* V2N [P-31m], Cr migration by the interstitial mechanism: r²SCAN Bader charge of Cr (at the transition state) -0.15 e, magnetic moment of Cr (at the transition state) 0 μB, relaxation volume (at the transition state) 13.1 Å³, shortest Cr-V distance (at the transition state) 2.03 Å, shortest Cr-N distance (at the transition state) 2.06 Å
* Au [Fm-3m], Cr on Au's site at the top of the slip by 1/6[11-2] on (111): r²SCAN Bader charge of Cr (on the site nearest the fault plane) 1.02 e, distance from Cr to its nearest atom (on the site nearest the fault plane) 2.825 Å, Bader charge of Cr (far from the fault) 1.03 e, distance from Cr to its nearest atom (far from the fault) 2.886 Å, relaxation volume (far from the fault) -1.8 Å³
* WC [P-6m2], interstitial Cr diffusion: r²SCAN Bader charge of Cr (at the transition state) 0.43 e, magnetic moment of Cr (at the transition state) 0.79 μB, relaxation volume (at the transition state) 14.0 Å³, shortest Cr-C distance (at the transition state) 2.04 Å, shortest Cr-W distance (at the transition state) 2.18 Å
* Ru2Al3 [I4/mmm], vacancy-assisted Cr migration, substitutional on the Al site, paired with V_Al: r²SCAN Bader charge of Cr (in the lowest state) 0.57 e, magnetic moment of Cr (in the lowest state) 2.14 μB, relaxation volume (in the lowest state) -6.8 Å³, shortest Cr-Ru distance (in the lowest state) 2.44 Å, shortest Cr-Al distance (in the lowest state) 2.66 Å